At the r²SCAN+rVV10 level, an interstitial oxygen atom in InSb shows a distance from the O atom to its nearest neighbour, Sb (charge 0) of 1.95 Å.